When As1 Br2 Mo1 P1 W1 (P3m1, trigonal) (superlattice period 2 + 2) is calculated with r²SCAN+D3(BJ), the energy of formation is -0.23 eV per atom.